SG4 predicts that Cs2RbMg3H9 [R-3m] (-3% uniaxial strain along [11-20], other dimensions held) has a strain energy per atom of 2.626 meV/atom and an applied uniaxial stress (σ > 0 for tension) of -1.703 GPa.
PET-OMat-S (machine-learned potential) gives Ba4ZnCd [Cmmm] (-3% biaxial strain in the (001) plane) a strain energy per atom of 8.070 meV/atom and a mean in-plane normal stress in the tension-positive convention of -0.981 GPa.
rev-vdW-DF2 gives Hg2SeTe [P3m1] (+1.5% uniaxial strain along [1-100]) a strain energy per atom of 0.503 meV/atom and an applied uniaxial stress (σ > 0 for tension) of 0.390 GPa.
r²SCAN predicts that NiAs-type SnCu (biaxial ε_∥ = +2%, (0001) plane) (remark: doubtful) has a strain energy per atom of 8.089 meV/atom.
Stillinger-Weber (force field) gives wurtzite CdS (uniaxial strain ∥ [0001]: -2%) a strain energy per atom of 3.511 meV/atom and an applied uniaxial stress (σ > 0 for tension) of -2.250 GPa.
GGA-PBEsol predicts that InGa2N3 [#156] (biaxial ε_∥ = -1.2%, (0001) plane) has a strain energy per atom of 4.518 meV/atom and a mean in-plane normal stress in the tension-positive convention of -4.328 GPa.
TM predicts that AlNbO4 [#65] (biaxial ε_∥ = -1%, (100) plane) has a strain energy per atom of 4.189 meV/atom and a mean in-plane normal stress in the tension-positive convention of -6.443 GPa.
GFN1-xTB (tight binding) gives 2H-WS2 [#194] (strained +1.12% in shear between [11-20] and [0001]) (remark: doubtful: it relaxed to a cell whose proportions differ from the given one's by over 8%) a strain energy per atom of 0.087 meV/atom and a shear stress of 0.134 GPa.
GGA-PBEsol predicts that Na2BeGeSe3S [#1] (biaxial ε_∥ = +0.75%, (001) plane) has a strain energy per atom of 0.571 meV/atom and a mean in-plane normal stress in the tension-positive convention of 0.525 GPa.
GGA-PBEsol gives CsKPdGe2 [#187] (+2% (10-10) biaxial strain, out-of-plane dimension fixed) a strain energy per atom of 8.557 meV/atom and a mean in-plane normal stress in the tension-positive convention of 1.576 GPa.
GGA-PBEsol gives Ga3AlPN3 [#6] (uniaxial strain ∥ [100]: -0.8%) a strain energy per atom of 0.718 meV/atom and an applied uniaxial stress (σ > 0 for tension) of -2.197 GPa.
PET-MAD-S 1.6 (machine-learned potential) gives Al2TeSe4 [I4/m] (+1% biaxial strain in the (001) plane) a strain energy per atom of 0.653 meV/atom and a mean in-plane normal stress in the tension-positive convention of 0.378 GPa.